Calculated properties

Q: What does r²SCAN give for FeZn2Al in I-4m2?
A: The maximum integrated spin magnetization within an atomic sphere is 2.28 μB.

Task: estimate the r²SCAN+U result for CaCoTe2O8 in Cmmm.
Answer: maximum integrated spin magnetization within an atomic sphere 2.63 μB

Q: What does r²SCAN+rVV10 give for monoclinic Ga4MnMgSe8 in C2?
A: The maximum integrated spin magnetization within an atomic sphere is 4.28 μB.

Q: What does r²SCAN+rVV10 give for rhombohedral UBi3Rb3Se8 in R-3m?
A: The maximum integrated spin magnetization within an atomic sphere is 2.01 μB.